Computed values

BaCaHf2O6 (space group P4/mmm) was studied in PBE, where its mean electron effective mass equals 0.49 m_e.
Within PBEsol, monoclinic BaSrBi4O12 (space group P2/m) (at the lattice parameters of BaSrSb4O12) is found to have a mean distance to the nearest neighbour of 2.119 Å and a mean distance from the Bi site to its 6 nearest neighbours of 2.073 Å.
Within PBEsol, a sheet of MnNiCl4 is found to have a largest spin moment on one atom of 4.405 μB.
Within MACE-MPA-0 (machine-learned potential), monoclinic Mg3Zn3Al4N8 (space group C2) is found to have a volume of 11.5 Å³/atom.